DFT results

optB88-vdW run on zinc blende SnC finished: mean atomic volume = 17 A^3/atom
PET-OMat-S (machine-learned potential) run on Hg₃Au (Pm-3n, cubic) finished: mean atomic volume = 23 A^3/atom
PBEsol run on Zn₂HgCdSe₄ (P3m1, trigonal), P3m1-type order, 30% pairs of dissimilar atoms finished: E_f = -0.5 eV/atom
r²SCAN run on GaIn₃S₆ (R3, rhombohedral), +3% biaxial strain parallel to (0001) finished: mean atomic volume = 22 A^3/atom
LDA run on cubic perovskite PbCsF₃, (001) in-plane biaxial strain of +1.5%, no out-of-plane cell relaxation finished: E_strained − E_unstrained = 4.186 meV atom⁻¹, average of the two in-plane principal stresses (tension taken as positive) = 1.983 GPa
MACE-MPA-0 (machine-learned potential) run on MnHg2Sn2 (Fmmm) (remark: without LO-TO splitting) finished: highest-frequency Γ mode without LO–TO splitting = 231 cm⁻¹
PBEsol run on SiC (Pm) finished: E_f = 0.6 eV/atom; vs expt.: SiC (phase not stated): formation enthalpy = -65.3 kJ/mol (298 K, marked uncertain)
PET-OMat-S (machine-learned potential) run on Ni2Y (Fd-3m) finished: bulk modulus = 117 GPa